Calculated properties

Compound	Symmetry	System	Functional	Result
SBr	Aea2	pressurized to 6 GPa	PET-OMat-S+D3(BJ) (machine-learned potential)	frequency of the lowest Γ-point optical mode (negative values denote imaginary frequencies) 46.77 cm-1
LaPt2Mg2	P4/mmm	-	r²SCAN	frequency of the lowest Γ-point optical mode (negative values denote imaginary frequencies) 63.39 cm-1; ρ_ph(300 K) in the ab plane 15.28 μΩ cm; ρ_c (phonon-limited, 300 K) 24.94 μΩ cm; EPC constant λ 0.353; electron mean free path at 300 K 8.839 nm
Au2SnSSe2	Cmc21	-	PBEsol	frequency of the lowest Γ-point optical mode (negative values denote imaginary frequencies) 23.63 cm-1
chalcopyrite AgAlS2	I-42d	-	r²SCAN	frequency of the lowest Γ-point optical mode (negative values denote imaginary frequencies) 36.36 cm-1; average lattice thermal conductivity at 300 K 1.223 W/(m K); κ_L perpendicular to c at 300 K 1.257 W/(m K); κ_L,c(300 K) 1.157 W/(m K); directionally averaged lattice thermal conductivity at 300 K without isotope scattering 1.228 W/(m K)